DFT results

DFT-r2SCAN gives a neutral In antisite on the Mg site in intermetallic Mg₂InGa (P4/mmm, No. 123) (32 atoms per supercell) a mean outward shift of the defect site's first shell of neighbours of 0.062 Å and a largest shift of a host atom of 0.265 Å.

DFT-r2SCAN predicts that a neutral C-on-Si antisite in Ge3SiC (C2/m) (30-atom cell) has a mean outward shift of the defect site's first shell of neighbours of -0.300 Å and a largest shift of a host atom of 0.341 Å.

DFT-r2SCAN predicts that a neutral Ni vacancy in Fe4Co3Ni (R-3m) (32-atom cell) has a mean outward shift of the defect site's first shell of neighbours of -0.102 Å and a largest shift of a host atom of 0.109 Å.

DFT-r2SCAN gives a neutral vacant In site in indium bismuth telluride (InBi₃Te₄) (I4/mmm, No. 139) (40 atoms per supercell) a mean outward shift of the defect site's first shell of neighbours of -0.010 Å and a largest shift of a host atom of 0.092 Å.

DFT-r2SCAN predicts that a neutral Rh-on-Pt antisite in RuRhPtAl3 (Amm2) (24-atom cell) has a mean outward shift of the defect site's first shell of neighbours of -0.015 Å and a largest shift of a host atom of 0.040 Å.

DFT-r2SCAN predicts that a neutral vacant Se site (site 3 of 4) in mercury zinc selenide (HgZnSe₂) (P1, No. 1) (32 atoms per supercell) has a mean outward shift of the defect site's first shell of neighbours of -0.159 Å and a largest shift of a host atom of 0.865 Å.

DFT-r2SCAN gives a neutral Ni-on-Co antisite in RuCoNi2Al4 (P4/mmm) (32-atom cell) a mean outward shift of the defect site's first shell of neighbours of 0.013 Å and a largest shift of a host atom of 0.022 Å.

DFT-r2SCAN predicts that a neutral vacant Y site in intermetallic Y₂RhGa₆ (P-3, No. 147) (27 atoms per supercell) has a mean outward shift of the defect site's first shell of neighbours of -0.048 Å and a largest shift of a host atom of 0.281 Å.

DFT-r2SCAN predicts that a neutral Mg-on-Sn antisite in MgLaSn (P63/mmc) (36-atom cell) has a mean outward shift of the defect site's first shell of neighbours of -0.005 Å and a largest shift of a host atom of 0.244 Å.

DFT-r2SCAN gives a neutral vacant P site in InPO₄ (indium orthophosphate) (I-4, No. 82) (30 atoms per supercell) a mean outward shift of the defect site's first shell of neighbours of -0.225 Å and a largest shift of a host atom of 1.043 Å.

DFT-r2SCAN predicts that a neutral Na vacancy (site 1 of 2) in Na3GaI4 (I4/mmm) (32-atom cell) has a mean outward shift of the defect site's first shell of neighbours of 0.079 Å and a largest shift of a host atom of 0.186 Å.

DFT-r2SCAN gives a neutral vacant Sb site (next to 2 Al and 4 Ga) in GaAlAsSb (Pmm2, No. 25) (24 atoms per supercell) a mean outward shift of the defect site's first shell of neighbours of -0.493 Å and a largest shift of a host atom of 0.998 Å.